Computed values

Q: What does DFT (PBEsol) give for zinc-blende CdTe (space group F-43m)?
A: The computed lowest direct bandgap is 0.624 eV.
In experiments on it, the band gap is 1.5 eV (sphalerite, at Γ).